{"compound": "rubidium calcium chloride (RbCaCl3)", "space_group": "R3c", "system": "Rb_i^0, 30-atom simulation cell, with respect to the elemental phases", "method": "PET-OMat-S (machine-learned potential)", "formation enthalpy [eV]": 0.69}
{"compound": "Ag2Al2SSe3", "space_group": "C2", "system": "P_S, 1 of 4 replaced", "method": "PBEsol", "computed maximum bandgap in the neighbourhood of the Fermi energy [eV]": 1.004, "computed E_LUMO − E_HOMO [eV]": 0.156}
{"compound": "Ni2Zn3Ge", "space_group": "Fd-3m", "method": "LDA", "density of states within about 0.4 eV of the Fermi energy [states/eV per atom]": 0.333}
{"compound": "ScPt2Zn", "space_group": "P63/mmc", "method": "PBEsol", "density of states within about 0.2 eV of the Fermi energy [states/eV per atom]": 0.412, "shear modulus (VRH average) [GPa]": 47.58, "E_VRH [GPa]": 130.0, "elastic stiffness constant C11 [GPa]": 234.9, "elastic stiffness constant C12 [GPa]": 130.4, "elastic stiffness constant C13 [GPa]": 120.7}
{"compound": "Zr5C4N", "space_group": "Immm", "method": "LDA", "density of states within about 0.2 eV of the Fermi energy [states/eV per atom]": 0.179}
{"compound": "Sn4Se5", "space_group": "I4/m", "method": "MS-B86bl", "density of states within about 0.4 eV of the Fermi energy [states/eV per atom]": 0.442}
{"compound": "MnFe4Ni5", "space_group": "P4/m", "system": "(110) slab, slab thickness = 11.7 Å", "method": "MEAM (force field)", "E_surf [J/m2]": 2.20}
{"compound": "L12 CoPt3", "system": "Fe_Co, 1 of 8 replaced", "method": "MACE-MPA-0 (machine-learned potential)", "substitution energy [eV]": -0.62}
{"compound": "LaRh2Si2N", "space_group": "I4/mmm", "system": "(100) slab, slab thickness = 4.0 Å", "method": "SOGGA", "density of states within about 0.2 eV of the Fermi energy [states/eV per atom]": 0.554}
{"compound": "Mo3B2", "space_group": "P4/mbm", "method": "LDA", "density of states within about 0.4 eV of the Fermi energy [states/eV per atom]": 0.530}
{"compound": "β-zinc diphosphide", "space_group": "P21/c", "system": "Hg_Zn (site 2 of 2), 1 of 16 replaced", "method": "r2SCAN+D3(BJ)+SOC", "remark": "doubtful: the cell isn't fully relaxed", "substitution energy [eV]": 0.87}
{"compound": "Ta3Mo", "space_group": "P4/nmm", "system": "(001) slab, slab thickness = 13.0 Å", "method": "r2SCAN", "mean nearest-neighbour distance [Å]": 2.742, "film thickness (nucleus to nucleus) [Å]": 11.12, "minimum interatomic distance [Å]": 2.674}